Computed values

According to r2SCAN meta-GGA, an O atom (bonded to 1 In, 1 Ga and 1 Zn at 1.80 to 2.10 Å) in a-InGaZnO4 cooled at a rate of 270 × 10¹² K/s (quenched sample no. 8, free of defects) (remark: such values missed their lab check; a learned potential made the glass) has an oxygen-17 quadrupolar coupling C_Q of 6.08 MHz and an asymmetry parameter of the nuclear quadrupole interaction of 0.68.